gaseous TaF5(PMe3)⁻ (doublet, anion of: pentafluoro(trimethylphosphine)tantalum) was studied in ωB97X-D3(BJ), where its vibrational zero-point energy equals 3.380 eV.
Within a collision-limit estimate on r2SCAN-D4//PBE0-D3(BJ), the gas-phase reaction FeCpCl(CO)2 → FeCpCl(CO) + CO (remark: not checked against measurements; a ground state's spin is unsure) is found to have a maximum possible log10 k∞ at 200 °C, k∞ in s⁻¹ of 3.2, a maximum possible log10 k∞ at 300 °C, k∞ in s⁻¹ of 6.0 and a maximum possible log10 k∞ at 400 °C, k∞ in s⁻¹ of 7.9.
Within harmonic transition-state theory on optB88-vdW//rev-vdW-DF2, I atom transfer from adsorbed SiClI2 to the Si-terminated NbSi2(10-12) surface, leaving SiClI* (remark: the same calculation in rev-vdW-DF2 missed its lab check on barriers) is found to have a log10(kf/s⁻¹) at 200 °C of 11.7, a log10(kf/s⁻¹) at 300 °C of 11.9, a log10(kf/s⁻¹) at 400 °C of 12.0 and a base-10 logarithm of the per-site reverse rate constant in s⁻¹ at 300 °C and unit coverages of 8.0.
P substitutional at the Se site of freestanding single-layer 1T-PtSe2 was studied in r2SCAN+rVV10 (remark: such values missed their lab check), where its E(+/0) - E_VBM equals 0.02 eV, its E_CBM - E(+/0) equals 1.55 eV, its position of the +1/0 defect transition level relative to E_vac equals -5.93 eV, its E(0/−) - E_VBM equals 1.04 eV, its E_CBM - E(0/−) equals 0.53 eV and its position of the 0/-1 defect transition level relative to E_vac equals -4.91 eV.
Within r2SCAN with HSE06 band edges, Ru_Si in zinc-blende GeSi (space group F-43m) (remark: less sure for a partly filled d or f shell; a charge may not be stable) is found to have an E(0/−) - E_VBM of 1.04 eV and an E_CBM - E(0/−) of 0.05 eV.
B_Si in CoSi2(111) (Si termination, depth 1.5 Å) was studied in rev-vdW-DF2 (remark: this method missed its lab check on pure metals; the thin clean slab is slightly more stable with its upper planes slid; reference state: a whole plane shifted sideways, so it may depend on the slab's size), where its energy of the impurity at this site relative to the same kind of site 6.1 Å deep (negative means more stable here) equals 0.02 eV.
A Zn atom (neighbours O at 1.98, 2.02, 2.03 and 2.18 Å; nearest metal Zn at 2.92 Å; 2.1 Å from the defect) at an O vacancy (charge +1; the missing O was bonded to 4 Zn; nearest metals Zn at 1.9 Å, Zn at 2.1 Å, Zn at 2.3 Å, Zn at 2.4 Å and Zn at 3.4 Å) in amorphous ternary oxide containing indium and zinc in a mole ratio of 1 to 3 was studied in HSE06 on r2SCAN geometries (remark: a learned potential made the glass; the structure isn't a minimum in HSE06; it may ionize in a larger cell; this form is never the stable one in HSE06), where its s contribution to the local spin moment in the PAW sphere equals 0.014 electrons, its p-orbital spin population in the atom's PAW sphere equals 0.013 electrons and its d-projected spin population within the atomic PAW sphere equals 0.007 electrons.
the reaction SiH3SiH* → SiH3* + SiH* on Si-terminated IrSi(011) (axes b < a < c) was studied in rev-vdW-DF2 (remark: not checked against measurements), where its surface reaction energy ΔE, each adsorbate in its own cell equals -0.91 eV.
the gas-phase reaction SiH3N(C(CH3)(NCH3))(CH3) → SiHN(C(CH3)(NCH3))(CH3) + H2 was studied in r2SCAN-D4//PBE0-D3(BJ) (remark: the same calculation in ωB97M-V missed its lab check on main-group barriers), where its one-step enthalpy of activation, 298 K equals 212.7 kJ mol⁻¹.
Within HSE06 (partly with r2SCAN force constants) + T-matrix and Boltzmann transport, P_Al in zinc-blende aluminum arsenide (space group F-43m) (neutral, 1e20 defects/cm³) (remark: the same calculation in r2SCAN missed its lab check; from a small supercell, whose images affect the defect strongly; the force constants are rough) is found to have a mean phonon-defect scattering rate τ⁻¹ at a frequency of 0.5 THz of 0.34 ns⁻¹, a mean phonon-defect scattering rate τ⁻¹ at a frequency of 1 THz of 8.7 ns⁻¹, a mean phonon-defect scattering rate τ⁻¹ at a frequency of 1.5 THz of 140 ns⁻¹, a mean phonon-defect scattering rate τ⁻¹ at a frequency of 2 THz of 220 ns⁻¹, a mean phonon-defect scattering rate τ⁻¹ at a frequency of 3 THz of 69 ns⁻¹ and a mean phonon-defect scattering rate τ⁻¹ at a frequency of 4 THz of 53 ns⁻¹.
Within PBE0-D3(BJ), the gas-phase reaction Bi(iPr)3 → Bi(iPr)2 + iPr (remark: not checked against measurements) is found to have a BDE at 298 K of 177.3 kJ mol⁻¹ and a ΔrS(298 K, 1 bar) of 200 J/(mol K).
cation-codoped polar orthorhombic ZrO2 containing Y (3.12% of cation sites) and Nb (3.12% of cation sites) (stress-free, one quasi-random Zr30YNbO64 cell, uniform polarization reversal with oxygen crossing the cation planes, through Pbcm) was studied in HSE06 on r2SCAN+rVV10 geometries, where its calculated energy gap (at the transition state) equals 4.81 eV.
Within PBEsol + non-self-consistent spin-orbit coupling on rescaled r2SCAN geometries, a suspended (100)-oriented film, 0.69 nm in thickness, of niobium arsenide (space group I41md) (4 atomic layers, 300 K, current along [001]) (remark: not checked against measurements; a slightly lower magnetic state may exist) is found to have a ballistic conductance per unit width G/W of 2.03 G₀/nm, a ballistic Landauer conductance per cross-sectional area G/A of 0.229 ×10¹⁵ S/m², a per-area ballistic conductance ratio (G/A)/(G/A)_bulk of 11.4 and a conductivity normalised by its bulk value at the same constant τ of 9.41.
Within r2SCAN, an H atom (neighbours In at 1.87 Å (which has 4 O), In at 1.88 Å (5 O); nearest O at 2.47 and 2.68 Å; H at 2.08 Å) at an O vacancy holding two H (charge 0; as two H on metals; the missing O was bonded to 3 In and 1 Ga; nearest metals Ga at 1.9 Å, In at 2.3 Å, In at 2.6 Å, In at 2.6 Å and Ga at 3.3 Å) in amorphous In-Ga-Zn oxide (In:Ga:Zn = 2:1:2) (remark: such values missed their lab check, which had only other elements; a learned potential made the glass) is found to have a C_Q(²H) of 0.074 MHz and an asymmetry parameter of the nuclear quadrupole interaction of 0.04.
Within optB88-vdW//rev-vdW-DF2, hydrogen transfer from adsorbed C2H5 to the N-terminated ε-TaN(10-11) surface to form adsorbed CH3CH (remark: not checked against measurements) is found to have a surface reaction energy ΔE, each adsorbate in its own cell of -0.53 eV.
Within B2GP-PLYP-D3(BJ)//ωB97X-D3(BJ), HCO⁻ formation through loss of neutral CH2 in DEA to gaseous CH2CHO (parent molecule: vinoxy radical) (remark: not checked against measurements) is found to have a thermochemical threshold at 0 K of 3.93 eV.
an O vacancy with 2 N in place of 2 O beside it near the interface of amorphous HfO2 on amorphous InGa3Zn2O8 (0.7 Å into the amorphous InGa3Zn2O8 from interface 1) was studied in HSE06 (remark: one site in one model; the defect moves or rebonds away from this site), where its M_tot (spin) for charge state +4 equals 2 μB and its largest local magnetic moment by Hirshfeld analysis, on N, charge state +4 equals 1.20 μB.
A surface Si atom (bonded to 4 O, and to O of the adsorbate; 1.5 Å below the adsorbate-free surface's top heavy atom) beside intact adsorbed EtCOOH on dried a-SiO2 with strained, exposed Si atoms and 1.4 free OH groups per nm² (coverage 0.69 per nm²) was studied in HSE06 ΔSCF on r2SCAN+rVV10 geometries (remark: its lab check passed, but had no case like this; one small patch, and a learned potential made the glass; the surface is metastable, as it has a lower form; at best metastable, as a reacted form is lower), where its Si 2p3/2 XPS binding energy referred to the vacuum level of the surface before adsorption and calibrated to a single measured peak equals 109.69 eV and its Si 2p3/2 binding energy shift relative to the substrate peak equals 0.84 eV.
Within HSE06, a Mg_Hf-N_O pair in hafnium oxide (space group Pca21) (in its lowest form at each charge) (remark: not checked against measurements) is found to have an E(3+/2+) - E_VBM of 1.26 eV, a linear pressure coefficient of ε(+3/+2) − E_VBM of -25 meV/GPa and a pressure derivative of the (+3/+2) level depth below the conduction-band minimum of 34 meV/GPa.
Within harmonic transition-state theory on RPBE//rev-vdW-DF2, the reaction of adsorbed cyclo[C(CHCH2)CHCHCHCH] with adsorbed O to adsorbed cyclo[C(CHCH)CHCHCHCH] and OH on Mo(110) is found to have a log10 of the forward rate constant in s⁻¹ at 200 °C, per site at unit coverages of -0.7, a log10 of the forward rate constant in s⁻¹ at 300 °C, per site at unit coverages of 1.7, a log10 of the forward rate constant in s⁻¹ at 400 °C, per site at unit coverages of 3.3 and a base-10 logarithm of the per-site reverse rate constant in s⁻¹ at 300 °C and unit coverages of 8.1.
The etch step CH3F(g) → CH3 (on 1 Pt) + F (on 1 Pt) (CH3F breaking its C-F bond) on clean Pt(111) surface (1.07 nm² cell) was studied in transition-state theory on rev-vdW-DF2//r2SCAN+rVV10 (remark: not checked against measurements; its electronic state is in doubt), where its log10 of the reaction rate per free site (s⁻¹) from the gas at 1 Torr and 25 °C equals -22.6, its log10 of the reaction rate per free site (s⁻¹) from the gas at 1 Torr and 250 °C equals -11.5, its log10 of the reaction rate per free site (s⁻¹) from the gas at 1 Torr and 600 °C equals -5.2, its log10 k_ads→TS (s⁻¹) at 25 °C, adsorbed state as reactant equals -16.4 and its log10 k_ads→TS (s⁻¹) at 250 °C, adsorbed state as reactant equals -4.2.
Within HSE06 on r2SCAN geometries, a Ga atom (bonded to 5 O; 3.76 Å from the defect) at interstitial H (charge -1; as a hydroxyl; nearest metals Ga at 2.4 Å, Zn at 2.5 Å, Ga at 2.5 Å, Zn at 2.7 Å and Zn at 2.8 Å) in InGaZnO4 quenched into the amorphous state at 3 K ps⁻¹ (remark: such values missed their lab check; a learned potential made the glass; it may ionize in a larger cell; metals trap two of the electrons, and in HSE06 such forms are almost never as stable as charge +1; includes a lasting rearrangement of the glass) is found to have a C_Q (e²qQ/h) of ⁷¹Ga of -10.1 MHz.
the gas-phase reaction SiH2(NMe2)2 + NH3 → SiH2(NH2)(NMe2) + HNMe2 was studied in transition-state theory on CCSD(T)//PBE0-D3(BJ) (remark: not checked against measurements; the barrier from the reactants' complex may be much higher), where its common logarithm of the pseudo-unimolecular rate constant in s⁻¹ at 200 °C with the co-reactant at 100 Pa equals -10.6, its common logarithm of the pseudo-unimolecular rate constant in s⁻¹ at 300 °C with the co-reactant at 100 Pa equals -8.4 and its common logarithm of the pseudo-unimolecular rate constant in s⁻¹ at 400 °C with the co-reactant at 100 Pa equals -6.9.
Within ωB97M-V/SMD//B3LYP-D4, the second transition state in the aqueous cleavage of the Ge-Si bond of Ge(SiH3)(OH)2-SiH3 (a cluster model of SiGe) by HF (3 further explicit waters, etchant at 1 mol/L, associative path; at this point: Ge-Si breaks) is found to have a Ge-Si Wiberg bond order (bond to the leaving group) of 0.09, a partial charge on the central Ge from IAO population analysis of 1.35 e and a leaving-silicon IAO charge of -0.26 e.
Within r2SCAN+rVV10, the reaction [C6H5S]* + HfCl4 → Cl* + [C6H5S]HfCl3 at a full inhibitor layer of benzenethiol (bound by PhSH + NH2* → C6H5S* + NH3; 3.4 per nm²), less one molecule per cell, on amorphous Si3N4, surface groups: 4.3 NH2/nm² + 4.3 NH/nm² (1.16 nm² cell) (remark: an unconfirmed saddle; one patch of a glass that a learned potential made; the slab has a lower form) is found to have a d(Hf–S) of the reacting pair at the TS of 2.57 Å, a d(Cl–Si) of the reacting pair at the TS of 2.76 Å, a d(Hf–Cl) of the reacting pair at the TS of 2.61 Å and a d(S–Si) of the reacting pair at the TS of 2.88 Å.
a Si vacancy defect near the (110) Si/SiO2 interface (6.7 Å into the Si from interface 1, at a site bonded to 4 Si) was studied in HISS (remark: one site in one model; one charge is only metastable; a nearby site is lower; a lower state of another sort isn't counted; the same calculation in HSE06 missed its lab check), where its +2/+1 trap level above the silicon valence band edge equals -0.14 eV.
a shorted capacitor of polar (Pca21) ZrO2 (001) between Ta(110) electrodes (8 cation planes thick, bcc Ta strained to fit the film, abrupt single-domain model, polarization counted from cubic fluorite) was studied in r2SCAN+rVV10 (remark: the same calculation in HSE06 missed its lab check), where its n-type Schottky barrier with polarisation pointing away from the interface equals 1.05 eV, its electron SBH at the interface on the head side of the polarization vector equals 1.26 eV, its hole barrier Φh at the interface with negative bound polarization charge equals 3.39 eV and its hole SBH at the interface on the head side of the polarization vector equals 3.18 eV.
the fcc Rh(111) / about 10 Å of melt-quenched Ta3SiN2 / fcc Rh(111) junction (the lowest in energy of 3 small samples, listed from the bottom up, close-packed rows parallel, the two leads aligned) was studied in PBEsol (remark: the same calculation in r2SCAN missed its lab check; a learned potential made the glass), where its rigid W_sep at the weakest rigid cut equals 4.03 J/m2, its W_sep (rigid), lower Rh to Ta3SiN2 equals 5.16 J/m2 and its rigid W_sep between the Ta3SiN2 and the upper Rh equals 5.84 J/m2.
ZnPdSc (space group Cmcm) (r2SCAN structure, axes a < c < b) was studied in HSE06 + Boltzmann transport with a constant mean free path (remark: the same calculation in r2SCAN missed its lab check; the mean Hall coefficient's sign depends on the scattering that is assumed), where its ordinary Hall coefficient for B ∥ a and ωcτ ≪ 1 at 295 K (RH < 0 for electrons) equals 0.632 ×10⁻¹⁰ m³/C, its 295 K ordinary Hall coeff. (low field, B along b, − for electrons, + for holes) equals 0.255 ×10⁻¹⁰ m³/C, its ordinary weak-field Hall coefficient at 295 K with the field along the c axis (negative for electron-like carriers) equals 0.317 ×10⁻¹⁰ m³/C and its directional mean of the ordinary Hall coefficient for ωcτ ≪ 1 at 295 K (RH < 0 for electrons) equals 0.401 ×10⁻¹⁰ m³/C.
gaseous GeCl2(NMe2)2 (name: dichlorobis(dimethylamino)germane) was studied in binary-encounter-Bethe (BEB) theory on Hartree-Fock orbitals with an ωB97M-V threshold (remark: not checked against measurements), where its total ionization cross section at an incident electron energy of 10 eV equals 0.192 Å², its total ionization cross section at an incident electron energy of 12 eV equals 0.680 Å², its total ionization cross section at an incident electron energy of 15 eV equals 2.55 Å², its total ionization cross section at an incident electron energy of 20 eV equals 7.68 Å², its total ionization cross section at an incident electron energy of 30 eV equals 15.5 Å² and its total ionization cross section at an incident electron energy of 50 eV equals 22.1 Å².
Within RPBE-D3//r2SCAN+rVV10, TaCl5 on free-standing monolayer MoS2 with 1/16 of the top-layer S atoms removed (coverage 0.72 per nm², intact) (remark: not checked against measurements) is found to have an adsorption energy, defined as E(adsorbate/surface) − E(surface) − E(free adsorbate) of -0.62 eV.
Within ωB97M-V/SMD//B3LYP-D4, the aqueous cleavage of the Si-O bond of Si(OH)2-O in the ring Si(OH)2O(Si(OH)2O)2 (a cluster model of strained SiO2) by F⁻ (3 further explicit waters, etchant at 1 mol/L, associative path) (remark: this method missed its lab check) is found to have a ΔG‡ at 25 °C (maximum rise in G from the reactants or any prior minimum) of 50.3 kJ mol⁻¹, a log10 k (Eyring, per bond, k in s⁻¹, 25 °C, 1 M etchant) of 4.0 and a base-10 logarithm of the second-order rate constant per bond in L/(mol·s) from the Eyring equation at 25 °C and infinite dilution of 6.1.